formula  system  theory  remark  result
H₃PO₄-induced Hf–N bond rupture in the oxidized hafnium nitride surface model Hf(OH)₃-NHHf(OH)₃ under aqueous conditions  1 M etchant, 3 more waters treated explicitly, bond from the metal to the incoming group forms first  ωB97M-V/C-PCM//B3LYP-D4  this method missed its lab check; no saddle was found, so a constrained structure stands in for it; includes the metal's uptake of water; the metal may hold too few waters; forms with a further bridge, which can be much lower, were left out  G(TS2) − G(separated reactants) for the Hf–N bond-breaking step at 25 °C -141.4 kJ/mol
reaction of Si(OH)₂F-OH with H₃PO₄ in water that breaks the Si-O bond  associative pathway, 3 additional explicit waters, etchant concentration 1 mol/L  r2SCAN-D4/SMD//B3LYP-D4  this method missed its lab check; in ωB97M-V/SMD it lies below a neighboring minimum, so is no barrier from that side  Gibbs free energy of the second transition state (H transfer) relative to the separated reactants at 25 °C 18.7 kJ/mol
the aqueous cleavage of the Si-O bond of Si(OSiH3)2(OH)-OH (a cluster model of SiO2) by H3PO4  3 further explicit waters, etchant at 1 mol/L, associative path  LC-ωPBE-D3(BJ)/SMD//B3LYP-D4  this method missed its lab check; in ωB97M-V/SMD it lies below a neighboring minimum, so is no barrier from that side  Gibbs free energy of the second transition state (H transfer) relative to the separated reactants at 25 °C 50.9 kJ/mol
reaction of the F⁻ anion with VO(OH)₂–OVO(OH)₂ (model compound for V₂O₅) that cleaves the V–O linkage in water  1 M etchant, 3 more waters treated explicitly, bond from the metal to the incoming group forms first  PBE0-D3(BJ)/SMD//B3LYP-D4  this method missed its lab check; in ωB97M-V/SMD it lies below a neighboring minimum, so is no barrier from that side; includes the metal's uptake of water; the metal may hold too few waters; forms with a further bridge, which can be much lower, were left out  ΔG(TS2, 2 H transfers) vs. separated reactants at 25 °C -4.5 kJ/mol
the aqueous cleavage of the Ga-As bond of GaCl2(H2O)-AsH2 (a cluster model of GaAs) by acid hydrolysis with H3O⁺  3 further explicit waters, etchant at 1 mol/L, hydrolysis  LC-ωPBE-D3(BJ)/SMD//B3LYP-D4  this method missed its lab check; in ωB97M-V/SMD it lies below a neighboring minimum, so is no barrier from that side; includes the metal's uptake of water; the metal may hold too few waters  G(TS2) − G(separated reactants) for the Ga–As bond-breaking step at 25 °C 22.8 kJ/mol
NH₃-mediated Si–N bond cleavage in the Si(OH)₃-N(SiH₃)₂ cluster model of SiN_x in water  associative pathway, 3 additional explicit waters, etchant concentration 1 mol/L  ωB97M-V/C-PCM//B3LYP-D4  this method missed its lab check; in ωB97M-V/SMD it lies below a neighboring minimum, so is no barrier from that side  G(TS2) − G(separated reactants) for the Si–N bond-breaking step at 25 °C 94.8 kJ/mol
reaction in which H₂O₂ in water oxidizes the germanium–tellurium bond of the GeTe model cluster GeH₂(OH)-TeGeH₃  3 additional explicit water molecules, 1 M etchant, stepwise oxidation  LC-ωPBE-D3(BJ)/SMD//B3LYP-D4  this method missed its lab check; in ωB97M-V/SMD it lies below a neighboring minimum, so is no barrier from that side  ΔG(TS2, 2 H transfers) vs. separated reactants at 25 °C -112.8 kJ/mol
aqueous cleavage of the Si-Cl bond of Si(OSiH3)3-Cl (a cluster model of SiO2 with leftover Cl) by water (helped by HF)  associative pathway, 3 additional explicit waters, etchant concentration 1 mol/L  PBE0-D3(BJ)/SMD//B3LYP-D4  this method missed its lab check; in ωB97M-V/SMD it lies below a neighboring minimum, so is no barrier from that side  relative Gibbs energy of TS2 (Si-Cl cleavage and H transfer, 25 °C, separated reactants = 0) 53.9 kJ/mol
Si–N bond cleavage in Si(NH₂)₃-N(CH₃)SiH₃ (a cluster model of SiCN) by HF in aqueous solution  associative pathway, 3 additional explicit waters, etchant concentration 1 mol/L  LC-ωPBE-D3(BJ)/SMD//B3LYP-D4  this method missed its lab check; in ωB97M-V/SMD it lies below a neighboring minimum, so is no barrier from that side  Gibbs free energy of the second transition state (H transfer) relative to the separated reactants at 25 °C -8.8 kJ/mol
aqueous cleavage of the B-O bond of B(OH)2-OPO(OH)2 (a cluster model of borophosphosilicate glass) by water  associative pathway in pure water, 3 extra explicit H2O  PBE0-D3(BJ)/SMD//B3LYP-D4  this method missed its lab check; in ωB97M-V/SMD it lies below a neighboring minimum, so is no barrier from that side  Gibbs free energy of the second transition state (H transfer) relative to the separated reactants at 25 °C -11.1 kJ/mol
Si–O hydrolysis (cluster: Si(OSiH₃)₂(OCH₃)-OSiH₃, model for: SiO₂, reagent and solvent: water)  associative pathway in pure water, 3 extra explicit H2O  PBE0-D3(BJ)/SMD//B3LYP-D4  this method missed its lab check; in ωB97M-V/SMD it lies below a neighboring minimum, so is no barrier from that side  Gibbs free energy of the second transition state (H transfer) relative to the separated reactants at 25 °C 79.6 kJ/mol; free energy of the third activated complex (H transfer) relative to the sum of the individual reactant free energies at 25 °C 76.5 kJ/mol; G(TS4) − G(separated reactants) for Si-O cleavage at 25 °C 76.8 kJ/mol
aqueous cleavage of the B-O bond of B(OH)2-OSi(OH)3 (a cluster model of borosilicate glass) by water (helped by ethylenediamine)  associative pathway, 3 additional explicit waters, etchant concentration 1 mol/L  LC-ωPBE-D3(BJ)/SMD//B3LYP-D4  this method missed its lab check; in ωB97M-V/SMD it lies below a neighboring minimum, so is no barrier from that side  ΔG(TS2, 2 H transfers) vs. separated reactants at 25 °C 19.9 kJ/mol
NH₃-mediated Si–N bond cleavage in the Si(NH₂)₃-NHSiH₃ cluster model of SiN_x in water  associative pathway, 3 additional explicit waters, etchant concentration 1 mol/L  r2SCAN-D4/SMD//B3LYP-D4  this method missed its lab check; in ωB97M-V/SMD it lies below a neighboring minimum, so is no barrier from that side  Gibbs free energy of the second transition state (H transfer) relative to the separated reactants at 25 °C 79.3 kJ/mol
reaction of the F⁻ anion with In(OH)F(H₂O)–OIn(OH)₂(H₂O) (model compound for In₂O₃) that cleaves the In–O linkage in water  1 M etchant, 3 more waters treated explicitly, bond from the metal to the incoming group forms first  LC-ωPBE-D3(BJ)/SMD//B3LYP-D4  this method missed its lab check; in ωB97M-V/SMD it lies below a neighboring minimum, so is no barrier from that side; includes the metal's uptake of water; the metal may hold too few waters; forms with a further bridge, which can be much lower, were left out  G(TS2) − G(separated reactants) for the In–O bond-breaking step at 25 °C -9.4 kJ/mol
silicon–carbon bond cleavage by HF under aqueous conditions for SiC or SiCO modeled as the cluster Si(OH)₃-CH₂SiH₃  3 additional explicit water molecules, 1 M etchant, dissociative pathway  ωB97M-V/SMD//B3LYP-D4  this method missed its lab check; in ωB97M-V/SMD it lies below a neighboring minimum, so is no barrier from that side  Gibbs energy at 25 °C of the second transition state, where the Si–C bond is cleaved and hydrogen is transferred, referenced to infinitely separated reactants 153.6 kJ/mol
aqueous cleavage of the Si-F bond of Si(OH)3-F by water (helped by NH4⁺)  associative pathway, 3 additional explicit waters, etchant concentration 1 mol/L  DLPNO-CCSD(T)/CBS//B3LYP-D4 plus ωB97M-V/SMD solvation  this method missed its lab check; in ωB97M-V/SMD it lies below a neighboring minimum, so is no barrier from that side  Gibbs free energy of the second transition state (H transfer) relative to the separated reactants at 25 °C 57.8 kJ/mol
the aqueous cleavage of the Si-O bond of Si(OSiH3)2F-OSiH3 (a cluster model of SiO2) by H3PO4  3 further explicit waters, etchant at 1 mol/L, associative path  ωB97M-V/C-PCM//B3LYP-D4  this method missed its lab check; in ωB97M-V/SMD it lies below a neighboring minimum, so is no barrier from that side  Gibbs free energy of the second transition state (H transfer) relative to the separated reactants at 25 °C 62.7 kJ/mol; Gibbs free energy of TS3 (Si-O bond cleavage) relative to the separated reactants at 25 °C 61.7 kJ/mol
the aqueous cleavage of the Mo-O bond of MoO2(OH)-OMoO2OH (a cluster model of MoO3) by HBr  3 further explicit waters, etchant at 1 mol/L, its parts already together, a path on which the metal first binds the new group  LC-ωPBE-D3(BJ)/SMD//B3LYP-D4  this method missed its lab check; the vibrations don't confirm a saddle; includes the metal's uptake of water; the metal may hold too few waters; forms with a further bridge, which can be much lower, were left out  G(TS2) − G(separated reactants) for the Mo–O bond-breaking step at 25 °C 50.1 kJ/mol
H₃PO₄-induced splitting of Si(OSiH₃)₃-OH (SiO₂ model cluster) at its Si–O bond with H₃O⁺ as co-reactant under aqueous conditions  3 more waters included explicitly, 1 mol dm⁻³ etchant with its components already associated, proceeds associatively  LC-ωPBE-D3(BJ)/SMD//B3LYP-D4  this method missed its lab check; in ωB97M-V/SMD it lies below a neighboring minimum, so is no barrier from that side  G(TS2) − G(separated reactants) for the Si–O bond-breaking step at 25 °C 46.3 kJ/mol
the aqueous oxidation of the Ge-Ge bond of GeF3-GeH3 (a cluster model of germanium) by H2O2  3 further explicit waters, etchant at 1 mol/L, multistep oxidation  ωB97M-V/SMD//B3LYP-D4  this method missed its lab check; the vibrations don't confirm a saddle  Gibbs energy at 25 °C of the 2nd TS (Ge–O bond formation, 2 hydrogen transfers) minus that of the separated reactants 48.0 kJ/mol
Si–Si bond cleavage in the SiGe cluster model SiH₂(OH)-Si(GeH₃)₃ by OH⁻ in aqueous solution  associative pathway, 3 additional explicit waters, etchant concentration 1 mol/L  ωB97M-V/C-PCM//B3LYP-D4  this method missed its lab check; in ωB97M-V/SMD it lies below a neighboring minimum, so is no barrier from that side  ΔG‡ of TS2 (Si–Si scission, 25 °C) measured from the separated reactants -5.5 kJ/mol
acid hydrolysis of the Si–C bond in Si(OH)₃-CH₂CH₂SiH₃ (a cluster model of SiC or SiCO) by H₃O⁺ in aqueous solution  3 additional explicit water molecules, 1 M etchant, dissociative pathway  ωB97M-V/C-PCM//B3LYP-D4  this method missed its lab check; no saddle was found, so a constrained structure stands in for it; probably too high, as the hydronium must stay beside the bond  ΔG(TS2, Si–O formation + H transfer) vs. separated reactants at 25 °C 113.2 kJ/mol
aqueous-phase H₃O⁺-promoted hydrolysis of the Si–O linkage in a Si(NH₂)₂(OH)-OSiH₃ cluster representing silicon oxynitride  associative pathway, 3 additional explicit waters, etchant concentration 1 mol/L  DLPNO-CCSD(T)/CBS//B3LYP-D4 plus ωB97M-V/SMD solvation  this method missed its lab check; in ωB97M-V/SMD it lies below a neighboring minimum, so is no barrier from that side  Gibbs free energy of the second transition state (H transfer) relative to the separated reactants at 25 °C -3.8 kJ/mol
Ge–O bond cleavage in GeH₂(SiH₃)-OH (a cluster model of SiGe) by H₃PO₄ in aqueous solution  associative pathway, 3 additional explicit waters, etchant concentration 1 mol/L  ωB97M-V/SMD//B3LYP-D4  this method missed its lab check; no saddle was found, so a constrained structure stands in for it  G(TS2) − G(separated reactants) for the Ge–O bond-breaking step at 25 °C 13.8 kJ/mol